{"compound": "zincblende boron nitride", "system": "P-for-B substitution (P_B), [defect] = 1×10²⁰ cm⁻³, q = +2, ignoring scattering from mobile carriers", "method": "r²SCAN + T-matrix and Boltzmann transport", "remark": "this method missed its lab check on dopants that give free carriers", "mean phonon-defect scattering rate at 3 THz (mass perturbation only) [ns⁻¹]": 0.062, "mean phonon-defect scattering rate at 4 THz (mass perturbation only) [ns⁻¹]": 0.21, "mean phonon-defect scattering rate at 6 THz (mass perturbation only) [ns⁻¹]": 1.4, "mean phonon-defect scattering rate at 8 THz (mass perturbation only) [ns⁻¹]": 6.9, "mean phonon-defect scattering rate at 12 THz (mass perturbation only) [ns⁻¹]": 110, "mean phonon-defect scattering rate at 16 THz (mass perturbation only) [ns⁻¹]": 84}
{"compound": "Cl in place of one Si atom 2.5 Å below the Si-terminated tetragonal WSi2(112) surface", "method": "RPBE on rescaled rev-vdW-DF2 geometries", "remark": "the same calculation in rev-vdW-DF2 missed its lab check on pure metals; metastable, as a structure with a displaced host atom lies over 1 eV lower", "E_f(Cl_Si) vs. HCl(g) − 0.5 H2(g) and solid Si [eV]": 4.51, "ΔE_seg (this site minus the equivalent site at 4.4 Å depth) [eV]": -0.04}
{"compound": "amorphous SiO2 with 4.1 OH per nm²", "system": "reaction O-H* + Hf(NMe2)4 → O-Hf(NMe2)3* + HNMe2 (Hf(NMe2)4 = tetrakis(dimethylamido)hafnium) at a full inhibitor layer of bis(dimethylamino)dimethylsilane (bound by SiMe2(NMe2)2 + H* → SiC4H12N* + C2H7N; 2.1 per nm²), 1.45 nm² cell, gas at 10 Pa", "method": "transition-state theory on rev-vdW-DF2//r²SCAN+rVV10", "remark": "not checked against measurements; one patch of a glass that a learned potential made; the slab has a lower form; with estimated vibrations", "Arrhenius parameter E_a for the rate constant from the adsorbed state at 250 °C [eV]": 0.61, "log10(k/s⁻¹) from the adsorbed state at 250 °C": 5.4, "decadic logarithm of the reverse reaction rate constant, k in s⁻¹, at 250 °C": 4.9, "log10 of the reactive sticking probability at 250 °C": -8.7}
{"compound": "Si dangling bond (backed by two N and one O) with added H near the interface of SiO2 on Si3N4", "system": "0.7 Å from interface 2 on the amorphous Si3N4 side", "method": "DFT-HSE06", "remark": "one site in one model", "total spin magnetic moment (q = 0) [μB]": 0.00}
{"compound": "Heusler Ni2HfAl", "system": "r2SCAN-optimized geometry", "method": "r²SCAN + Boltzmann transport with a constant mean free path", "remark": "not checked against measurements", "orbital magnetoresistance with the field perpendicular to the current (three-axis average, field × mean free path = 100 T nm) [%]": 1.2, "orbital magnetoresistance with the field perpendicular to the current (three-axis average, field × mean free path = 1000 T nm) [%]": 38, "longitudinal orbital MR ratio [ρ(B) − ρ(0)]/ρ(0) at Bℓ = 100 T nm, three-axis mean [%]": 0.67, "longitudinal orbital MR ratio [ρ(B) − ρ(0)]/ρ(0) at Bℓ = 1000 T nm, three-axis mean [%]": 10}
{"compound": "Mn 5-atom cluster supported on TiN(111) with a complete NH layer occupying the next layer of N sites", "system": "prior to any reaction with the substrate", "method": "r²SCAN+rVV10", "remark": "this method missed its lab check; a larger cell may hold a lower, longer shape; rests on an intact structure that is metastable against reacting with the surface; an idealized termination", "energy of the heaped or upright form less the flat-lying form [eV]": -0.07}
{"compound": "MgO(111) (hydroxylated, bridging OH: 13.1 nm⁻²)", "system": "C atom (in C2H5S, which has no bond to the surface; bonded to 2 H, C and S) of the adsorbed product of the step OH* + EtSH → SEt* + H2O, adsorbed at a surface density of 1.09 × 10¹⁴ per cm²", "method": "PBEsol ΔSCF on r²SCAN+rVV10 geometries", "remark": "its lab check passed, but had no case like this; the product may have lower forms", "E_B(C 1s) (adsorbate-free surface E_vac = 0, calibrated to one experimental line) [eV]": 288.27}
{"compound": "amorphous ternary oxide containing gallium and zinc in a mole ratio of 1 to 1", "system": "Zn atom (neighbours O at 1.91, 1.96, 2.06 and 2.07 Å; nearest metal Zn at 2.64 Å; 4.39 Å from the defect) at an O vacancy holding one H (charge 0; as H on metal; the missing O was bonded to 2 Ga and 2 Zn; nearest metals Ga at 1.6 Å, Ga at 1.7 Å, Zn at 2.1 Å, Zn at 2.4 Å and Zn at 2.9 Å)", "method": "HSE06 on r²SCAN geometries", "remark": "a learned potential made the glass; this form is never the stable one in HSE06", "N_s↑ − N_s↓ in the atom's PAW sphere [electrons]": 0.006, "p spin population ρ_p inside the atom's PAW sphere [electrons]": 0.004, "d spin density integrated over the atom's PAW sphere [electrons]": 0.000}
{"compound": "H2S on GaN(0001) with 0.75 F per top Ga atom", "system": "molecular adsorption, coverage 0.95 nm⁻²", "method": "ωB97M-V//r²SCAN+rVV10", "remark": "not checked against measurements; the slab has an unscreened polarization field; a bond of the surface opens", "adsorption energy, negative when adsorption is favourable [eV]": -1.48}
{"compound": "otherwise H-passivated Si(001)-(2×1) surface", "system": "band of the antisymmetric Ge-H stretch of GeH3 bonded to Ge (4 modes per cell) at the reacting site after the step Ge2H6(g) → GeH3* + GeH3* (at neighbouring atoms of two dimers in one row (bare Ge and bare Ge)), cell area 2.4 nm²", "method": "r²SCAN+rVV10", "remark": "the product may have lower forms", "harmonic wave number of the lowest-energy mode in the band [cm^-1]": 2134, "ν̃_harm of the band's highest-wavenumber component [cm^-1]": 2150, "harmonic vibrational wavenumber for light polarised along the surface normal [cm^-1]": 2149, "infrared absorption wavenumber (harmonic approx., in-plane field) [cm^-1]": 2140}
{"compound": "COS adsorbed on bare monoclinic HfO2(-111)", "system": "coverage 0.76 per nm², intact", "method": "RPBE-D3//r²SCAN+rVV10", "remark": "not checked against measurements", "adsorption energy, negative when adsorption is favourable [eV]": -0.65}
{"compound": "the aqueous cleavage of the Si-N bond of Si(NHSiH3)(OH)2-NHSiH3 (a cluster model of silicon nitride) by HF", "system": "3 further explicit waters, etchant at 1 mol/L, associative path", "method": "r²SCAN-D4/SMD//B3LYP-D4", "remark": "this method missed its lab check; the change with temperature is unreliable; another path, with a much lower barrier, may be taken instead; ωB97M-V's Si-N barriers are far below those from measured etch rates", "log10 of the per-bond transition state theory rate in s⁻¹ at 80 °C in 1 M etchant": 4.1}
{"compound": "CuAu-I ordered InGaAs2", "space_group": "P-4m2", "system": "Sn on In's site, In and Ga in alternate (001) planes (the real alloy is mostly random), charge +1, atom: As with 2 Ga at 2.52 Å, 1 Sn at 2.62 Å and 1 In at 2.65 Å, 2.6 Å from the defect", "method": "DFT-r2SCAN", "ground-state Bader charge of As [e]": -0.67, "change in As Bader charge relative to the perfect crystal [e]": 0.02}
{"compound": "wurtzite aluminum nitride", "system": "Fe-for-Al substitution (Fe_Al), charge state +1, 4 unpaired electrons, free-carrier scattering neglected, defect concentration 1 × 10²⁰ cm⁻³", "method": "PBEsol (partly with r²SCAN force constants) + T-matrix and Boltzmann transport", "remark": "the same calculation in r2SCAN missed its lab check on dopants that give free carriers; the defect's scattering is probably a little low; leaves out scattering by the defect's spin or reorientation; the force constants are rough; sensitive to a small gap between the defect's levels", "lattice thermal conductivity perpendicular to the c axis at room temperature [W/m·K]": 123, "phonon thermal conductivity parallel to the c-axis at room temperature [W/m·K]": 125}
{"compound": "gas-phase fragmentation of the MoClBr4⁻ anion to Cl⁻ and neutral MoBr4", "method": "ωB97M-V//ωB97X-D3(BJ)", "remark": "not checked against measurements", "dissociation energy at 0 K [eV]": 2.52}
{"compound": "the aqueous cleavage of the Si-N bond of Si(NH2)3-NHSi(NH2)3 (a cluster model of silicon nitride) by acid hydrolysis with H3O⁺", "system": "3 further explicit waters, etchant at 1 mol/L, an alternative to the lowest path found, associative path", "method": "ωB97M-V/SMD//B3LYP-D4", "remark": "this method missed its lab check; ωB97M-V's Si-N barriers are far below those from measured etch rates", "Gibbs free energy of activation ΔG‡ at 25 °C for the greatest climb from the reactants or any previously reached minimum [kJ/mol]": 66.0}
{"compound": "H2* + Cl* → HCl* + H* on the mixed nickel–silicon-terminated (111) surface of NiSi", "method": "harmonic transition-state theory on optB88-vdW//rev-vdW-DF2", "remark": "the same calculation in rev-vdW-DF2 missed its lab check on barriers", "log₁₀(k_1/s⁻¹), forward step, per site with θ = 1 for each adsorbed reactant, T = 200 °C": -4.3, "log₁₀(k_1/s⁻¹), forward step, per site with θ = 1 for each adsorbed reactant, T = 300 °C": -2.0, "log₁₀(k_1/s⁻¹), forward step, per site with θ = 1 for each adsorbed reactant, T = 400 °C": -0.5, "log10 of the reverse rate constant in s⁻¹ at 300 °C, per site at unit coverages": 7.5}
{"compound": "heavily doped SiGe (F-43m) with 1.56% substitution of Si by B ([B] = 3.7×10²⁰ cm⁻³)", "system": "neutral dopants arranged periodically in an ordered alloy, cell fixed to the undoped r2SCAN cell", "method": "DFT-r2SCAN", "remark": "not checked against measurements", "mean lattice strain Δa/a on cell relaxation [%]": -0.207, "lattice strain Δa/a_0 normalised by the number of dopant atoms per unit volume [Å³]": -5.64, "calculated shift in band-gap energy when only the dopants' lattice strain is included [eV]": -0.010}
{"compound": "InGaZnO4", "space_group": "P2/m", "system": "Tc on Ga's site, Ga and Zn ordered in rows, charge +2, spin 1, about Cs symmetry, nucleus: Tc with 5 O at 1.78 to 2.10 Å, part of the defect and with the most spin", "method": "PBEsol on HSE06 geometries", "N↑ − N↓ in the atom's Voronoi cell [electrons]": 1.341}
{"compound": "HfN", "space_group": "Fm-3m", "system": "dissolved Ti, rich limits set by the pure elements or spontaneous vacancies, ignoring other compounds", "method": "RPBE on r²SCAN geometries", "remark": "the same calculation in r2SCAN missed its lab check", "equilibrium E_a for Hf-vacancy-assisted diffusion from the ground-state site, Hf-rich [eV]": 4.58, "N-rich equilibrium activation enthalpy of diffusion via V_Hf, with its most stable site as the zero of energy [eV]": 3.82}
{"compound": "gaseous Cu(acac)(NCMe)", "system": "name: (acetonitrile)(acetylacetonato)copper", "method": "binary-encounter-Bethe (BEB) theory on Hartree-Fock orbitals with an ωB97M-V threshold", "remark": "not checked against measurements; its ionization threshold is unsure; Hartree-Fock's electronic state may differ from DFT's", "maximum total electron-impact ionization cross section [Å²]": 23.2, "electron energy at the ionization cross section maximum [eV]": 88}
{"compound": "CH3CH2OH* → CH3CHOH* + H* on ethylbenzene-precovered Ru(0001) (1.3 molecules/nm²)", "system": "1.59 nm² cell, PhEt: ethylbenzene", "method": "RPBE//rev-vdW-DF2", "remark": "the reactant is unbound in this method, so this means little", "transition-state energy relative to the adsorbed reactant [eV]": 1.26}
{"compound": "fivefold-coordinated site on the α-AlF3 (01-12) surface", "system": "ligand transfer F* + GaCl3 → Cl* + GaFCl2, which hands Cl to a top Al atom (originally bonded to 5 F), 1.92 nm² surface cell", "method": "r²SCAN+rVV10", "zero-point correction to the adsorption energy before reaction [eV]": 0.05}
{"compound": "freestanding 6-cation-layer (-201) slab cleaved from bulk C2/m β-Ga2O3", "system": "indices based on a 12.2 × 3.0 × 5.8 Å unit cell, 2×1 supercell, coverage of 6 H2O per 45 Å² on each side", "method": "r²SCAN+rVV10", "remark": "not checked against measurements", "average Bader charge of surface H2O not bonded to any cation [e]": 0.00}
{"compound": "Ni2Al3", "space_group": "P-3m1", "system": "interstitial Al, in an open site, not as a dumbbell, lowest such form found", "method": "r²SCAN + dilute-defect thermodynamics", "remark": "not checked against measurements", "Arrhenius formation energy at 300 °C at exact stoichiometry [eV]": 0.59, "effective defect formation energy E_f,eff from the local Arrhenius slope of concentration at 300 °C, off-stoichiometric with 0.2 at.% excess Al [eV]": 0.36, "effective defect formation energy E_f,eff from the local Arrhenius slope of concentration at 300 °C, off-stoichiometric with 0.2 at.% excess Ni [eV]": 0.96}
{"compound": "gaseous W(CO)5(OH2)", "system": "name: aquapentacarbonyltungsten", "method": "binary-encounter-Bethe (BEB) theory on Hartree-Fock orbitals with an ωB97M-V threshold", "remark": "not checked against measurements; its ionization threshold is unsure; Hartree-Fock's electronic state may differ from DFT's", "total ionisation cross section σ_ion for 8 eV electrons [Å²]": 0.221, "total ionisation cross section σ_ion for 10 eV electrons [Å²]": 1.44, "total ionisation cross section σ_ion for 12 eV electrons [Å²]": 2.61, "total ionisation cross section σ_ion for 15 eV electrons [Å²]": 4.01, "total ionisation cross section σ_ion for 20 eV electrons [Å²]": 6.94, "total ionisation cross section σ_ion for 30 eV electrons [Å²]": 13.1}
{"compound": "MoOF* → MoF* + O* on Mo(111)", "method": "optB88-vdW//rev-vdW-DF2", "remark": "this method puts whole depositions too far uphill", "ΔE_r (each adsorbed species calculated separately) [eV]": 0.17}
{"compound": "CH2C(CH2)O* → CH2C(CH)O* + H* on Pt(111)", "method": "harmonic transition-state theory on r²SCAN+rVV10//rev-vdW-DF2", "remark": "the same calculation in rev-vdW-DF2 missed its lab check on barriers", "log10 of the forward rate constant in s⁻¹ at 200 °C": 3.5, "log10 of the forward rate constant in s⁻¹ at 300 °C": 5.3, "log10 of the forward rate constant in s⁻¹ at 400 °C": 6.5, "log10 of the reverse rate constant in s⁻¹ at 300 °C, per site at unit coverages": 6.5}
{"compound": "aqueous binding of C3H2O4²⁻ to [Mn(H2O)6]²⁺ yielding [Mn(C3H2O4)(H2O)4] + 2 H2O", "system": "ligand, in any protonation state: malonate", "method": "r²SCAN-D4/SMD//B3LYP-D4 with 12 explicit outer waters", "remark": "the same calculation in ωB97M-V/SMD missed its lab check; the method's mean absolute error on like measurements is 1.9 log units", "log10 of the complex formation constant at 25 °C": 6.0}
{"compound": "boron carbide", "space_group": "Cm, No. 8", "system": "Al interstitial defect (Al_i), dopant-favourable growth limit, μ_Al − μ_Al(elemental) = -0.17 eV", "method": "r²SCAN with HSE06 band edges", "remark": "a lower state may be missing; not checked against measurements", "defect formation energy with E_F halfway between the VBM and CBM [eV]": 5.90}
{"compound": "Si-Si oxidation by HO2⁻(aq) at SiH2-Si (edge of H-passivated Si10 cage, Si(100) cluster model)", "system": "with 3 extra water molecules treated explicitly, 1 mol L⁻¹ etchant, oxidation via a multistep mechanism", "method": "LC-ωPBE-D3(BJ)/SMD//B3LYP-D4", "remark": "this method missed its lab check; the change with temperature is unreliable", "log10 of the per-bond transition state theory rate in s⁻¹ at 80 °C in 1 M etchant": 0.8}
{"compound": "gas-phase reaction ZrCp2Cl2 + HF → ZrCp2FCl + HCl", "method": "ωB97M-V//PBE0-D3(BJ)", "remark": "not checked against measurements; the barrier from the reactants' complex may be much higher", "one-step enthalpic barrier at 298 K, measured from the isolated reactants [kJ/mol]": 9.8, "Δ‡G (one step, 298 K, 1 bar, from separated reactants) [kJ/mol]": 56, "Δ‡G (one step, 500 K, 1 bar, from separated reactants) [kJ/mol]": 87, "Δ‡G (one step, 700 K, 1 bar, from separated reactants) [kJ/mol]": 119}